Calculated properties

Within HSE06, alluaudite-like NaCo3H2P3O12 is found to have a computed band gap of 4.50 eV. IrRuLa2P2O2 (P-4m2, No. 115) was studied in r²SCAN, where its real dielectric function ε_1(633 nm) equals 12 and its absorptive part ε_2 of the complex permittivity for 633 nm light equals 11. Within r²SCAN, ordered LiGe0.5Si0.5Se2 (Pmn2_1, No. 31) is found to have a Si–Se nearest-neighbor distance of 2.26 angstrom, a Ge–Se nearest-neighbor distance of 2.51 angstrom and a Li–Se nearest-neighbor distance of 2.58 angstrom. Within r²SCAN, Be2LiNa2F7 (P-42_1m, No. 113) is found to have a F 2p PDOS per atom integrated over occupied states of 5.7 and a band center ε_2p − E_VBM of occupied F states of -1.39 eV. PrPoCl (P4/nmm) was studied in r2SCAN+rVV10, where its in-plane (ab) hole effective mass equals 0.26 m_e and its hole mass parallel to the c-axis equals 2.0 m_e. Within r2SCAN+U+rVV10, Co2CuNaCl6 (C2/c, No. 15) is found to have a Cu–Cl nearest-neighbor distance of 2.23 angstrom, a Co–Cl nearest-neighbor distance of 2.27 angstrom and a Na–Cl nearest-neighbor distance of 2.70 angstrom. Within r²SCAN, gallium monoarsenide (GaAs) is found to have an n-type DOS effective mass of 0.054 m_e, a conduction-band effective DOS at 300 K of 3.2e+17 cm^-3, a CB1–CB2 separation of 2.96 eV, a m_h* of 0.36 m_e, a hole density-of-states effective mass of 1.2 m_e and a valence-band effective DOS at 300 K of 3.4e+19 cm^-3. Measurements on GaAs (F-43m) find a hole mass of 0.5 m_e (298 K). PtFe3 (Pmmm, No. 47) was studied in r²SCAN, where its ħω_p equals 6.10 eV, its rms band velocity at the Fermi level equals 5.81 ×10⁵ m/s, its λ × ρ_0 equals 10.0 ×10⁻¹⁶ Ω m², its ħω_p,min equals 5.58 eV, its ħω_p (max) equals 6.51 eV and its resistivity × MFP along the best axis equals 8.77 ×10⁻¹⁶ Ω m². Within r2SCAN+U, MnY3O6 (Cmc2_1, No. 36) is found to have a heat of formation of -3.42 eV per atom. Within r²SCAN, Bi2Pd3As2 (P2_1/c, No. 14) is found to have a heat of formation of -0.23 eV per atom. Within r²SCAN, AuCu2Pt (P4/mmm, No. 123) is found to have a Pt 5d projected DOS at the Fermi level (states/eV per Pt atom) of 0.39, a Cu 3d projected DOS at the Fermi level (states/eV per Cu atom) of 0.15 and an Au 5d projected DOS at the Fermi level (states/eV per Au atom) of 0.054. Within r²SCAN, Ga4Pd3NiCa2 (P-4m2, No. 115) is found to have a hydrostatic bulk modulus of 84.6 GPa. Within r²SCAN, Pd4Mg3As (R-3m, No. 166) is found to have a real dielectric function ε_1(633 nm) of -4.4 and an absorptive part ε_2 of the complex permittivity for 633 nm light of 15. Within r2SCAN shifted to the HSE06 gap, monoclinic argentic oxide is found to have a refractive index at 589 nm at 28° to the c axis of 3.59, a real part of the refractive index for E ∥ b at 589 nm of 3.71 and an index of refraction at 45° to the a-axis for a wavelength of 589 nm of 3.83. Within r²SCAN, V4GaC2P (P-6m2) is found to have a heat of formation of -0.69 eV per atom. NiPd3Sb8 (R-3) was studied in r²SCAN, where its imaginary part of the dielectric constant due to interband transitions at 3 eV equals 19 and its imaginary part of the dielectric constant due to interband transitions at 5 eV equals 5.6.